With DD-PBE0 on r2SCAN geometries, we obtain for interstitial Ni in amorphous Ta$_2$O$_5$ (charge +2, Fermi level at mid-gap, mean over cells' lowest sites) (remark: not checked against measurements; a learned potential made the glass) a formation energy with μ_Ni set to the energy of an isolated Ni atom of -5.05 eV.